Simulation summary

We ran DFT (r2SCAN) on the Cu-N pair (Cu on Ir's site and interstitial N) in Ir (Fm-3m) (108-site supercell) and found that its Cu–N separation in the most stable configuration found is 1.83 angstrom.